First-principles data

| Compound | Space group | System | Method | Near-Fermi-level density of states (DOS, window half-width ≈ 0.2 eV) [states/eV per atom] | Strain energy per atom [meV per atom] | Mean in-plane stress σ∥ (positive = tensile) [GPa] |
|---|---|---|---|---|---|---|
| Ba3MgO | Pm-3m | +2% biaxial strain in the (001) plane, other dimensions held | SCAN | 0.912 | 3.993 | 1.054 |